First-principles data

monoclinic La2ZnVO6 (P21/c) by r2SCAN+U -> mean V spin magnetic moment including the spin polarization it induces 1 Bohr magnetons